## the aqueous half-reaction [CrO3(OH)]⁻ + 2 H2O + 3 H⁺ + 3 e⁻ ⇌ [Cr(OH)4(H2O)2]⁻
r2SCAN-D4/SMD//B3LYP-D4 with 12 explicit outer waters results
remark: the method's mean absolute error on like measurements is 0.30 V
E° vs SHE: 0.69 V

## polar Pca2₁ phase of HfO₂ with 12.5 cat.% Sc and 12.5 cat.% Nb, zero external stress, single Hf₂₄Sc₄Nb₄O₆₄ SQS cell, concerted ferroelectric switching via tetragonal geometry
HSE06 on r2SCAN+rVV10 geometries results
remark: not checked against measurements
ferroelectric switching barrier: 65.5 meV per formula unit

## polar dissociation of an isolated AlH₃ molecule to AlH₂⁺ and H⁻ by electron impact
CCSD(T)//ωB97X-D3(BJ) results
remark: not checked against measurements
minimum energy thermochemically required for the reaction at 0 K: 9.97 eV

## conversion of surface-bound Me-amd and H₂O into surface-bound HMe-amd and OH on iridium (111), HMe-amd: N,N'-dimethylacetamidine, Me-amd: N,N'-dimethylacetamidinate
harmonic transition-state theory on optB88-vdW//rev-vdW-DF2 results
remark: the same calculation in rev-vdW-DF2 missed its lab check on barriers
common logarithm of the rate constant of the forward reaction in s⁻¹ per site, at 200 °C and unit coverages: 5.5
common logarithm of the rate constant of the forward reaction in s⁻¹ per site, at 300 °C and unit coverages: 6.3
common logarithm of the rate constant of the forward reaction in s⁻¹ per site, at 400 °C and unit coverages: 6.9

## amorphous 1:3:6 indium-gallium-zinc oxide, O atom (bonded to 1 In, 1 Ga and 1 Zn; 1.74 Å from the defect) at interstitial H (charge +1; as a hydroxyl; nearest metals Ga at 2.3 Å, Zn at 2.5 Å, In at 2.6 Å, In at 2.9 Å and Ga at 2.9 Å)
HSE06 on r2SCAN geometries results
remark: such values missed their lab check; a learned potential made the glass; the sign means little, as η is near 1
NQCC C_Q for ¹⁷O: 4.60 MHz

## reduced-density amorphous InGaZnO₄ (ρ = 4.75 g cm⁻³), O atom (bonded to 2 In, 1 Ga and 1 Zn; 3.48 Å from the defect) at an O vacancy (charge 0; the missing O was bonded to 3 In; nearest metals In at 1.9 Å, In at 2.0 Å, In at 3.0 Å, Zn at 3.3 Å and In at 3.6 Å)
r²SCAN results
remark: not checked against measurements; a learned potential made the glass; with the core hole its sign may differ
initial-state O 1s core-level binding energy shift relative to the O average in the defect-free film: 0.30 eV
initial-state O 1s core-level shift (CLS) from the same atom's binding energy in the pristine structure: -0.26 eV

## the gas-phase dissociative electron attachment e⁻ + SnCl2(AsH3) → SnCl(AsH3) + Cl⁻
B2GP-PLYP-D3(BJ)//ωB97X-D3(BJ) results
remark: not checked against measurements
minimum energy thermochemically required for the reaction at 0 K: 0.44 eV

## beta-Si₃N₄, Ta incorporated on the Si sublattice (Ta_Si), total magnetic moment 1 μB for q = -2 and 0 μB for q = -3
r²SCAN results
remark: such energies were too low in their lab check
Franck-Condon photoionization energy for electron release from charge -3: 1.80 eV
vertical PL energy, valence band hole captured by the defect at q = -3: 3.19 eV

## the gas-phase dissociative electron attachment e⁻ + GeMe3(CH2Ph) → GeMe3 + CH2Ph⁻
ωB97M-V//ωB97X-D3(BJ) results
remark: not checked against measurements
minimum energy thermochemically required for the reaction at 0 K: 2.12 eV

## ZrSiO4 [I41/amd], F migration by the interstitial mechanism, path: the lowest for long-range travel along one line, charge -1
GGA-PBEsol results
remark: a rival form or path lies close; not checked against measurements
activation volume for migration (positive when the barrier increases with pressure): -0.2 Å3
dE_m/dε for in-plane biaxial strain, (001) plane (ε > 0 in tension): 39 meV/%
minimum strain derivative of the migration barrier over orientations, uniaxial stress along [100] (tensile strain positive): -2 meV/%
maximum strain derivative of the migration barrier over orientations, uniaxial stress along [100] (tensile strain positive): 39 meV/%

## pair of neutral Be and Te atoms in vacuum, lowest-lying electronic state obtained
scalar-relativistic r2SCAN results
energy of the HOMO with the atoms 0.125 Å apart: -2.23 eV
energy of the HOMO with the atoms 0.15 Å apart: -1.20 eV
energy of the HOMO with the atoms 0.2 Å apart: -7.78 eV
energy of the HOMO with the atoms 0.25 Å apart: -7.27 eV
energy of the HOMO with the atoms 0.3 Å apart: -6.53 eV
energy of the HOMO with the atoms 0.35 Å apart: -5.82 eV

## aqueous conversion of [ZnCl2(H2O)2] (tetrahedral, singlet) to [ZnCl2(H2O)3] (trigonal bipyramidal, singlet), liquid water as the balancing species
r2SCAN-D4/SMD//B3LYP-D4 with no outer waters results
remark: not checked against measurements
Gibbs energy change under standard-state conditions at 25 °C: 0.9 kJ mol⁻¹

## wurtzite GaN [P63mc], interstitial Co, charge +1, spin 1, about C3v symmetry, nucleus: Co with 6 N at 2.13 to 2.41 Å and 6 Ga at 2.26 to 2.56 Å, part of the defect and with the most spin
HSE06 results
remark: transition-metal guests' couplings missed their lab check; the orbital term is left out, and may be large
⁵⁹Co Fermi contact coupling constant: -151 MHz
anisotropic ⁵⁹Co hyperfine parameter b (A∥ = a + 2b): -14.7 MHz

## single Ru adatom on the Ta(110) surface whose outermost layer is one-quarter Sb
transition-state theory on PBEsol with r2SCAN+rVV10's prefactor results
remark: not checked against measurements; probably depends on the cell's size; the added element's arrangement is assumed
surface-diffusion hop rate per path, lowest-barrier direction, 25 °C: 7.9e-07 s⁻¹
surface-diffusion hop rate per path, lowest-barrier direction, 100 °C: 0.0042 s⁻¹
surface-diffusion hop rate per path, lowest-barrier direction, 250 °C: 75 s⁻¹
surface-diffusion hop rate per path, lowest-barrier direction, 400 °C: 17000 s⁻¹

## gas-phase dissociation GaHMe → GaMe + H
ωB97M-V//ωB97X-D3(BJ) results
remark: not checked against measurements
bond dissociation energy at 0 K: 1.55 eV

## adlayer of dmbd on Al-terminated RuAl(100), 1.07 nm² cell, dmbd: 2,3-dimethylbutadiene
r2SCAN+rVV10//rev-vdW-DF2 results
remark: not checked against measurements; a forced packing, past saturation
mean adsorption energy per adsorbate at 3.7 per nm² (negative values mean binding): -0.90 eV
mean adsorption energy per adsorbate at 4.7 per nm² (negative values mean binding): -0.46 eV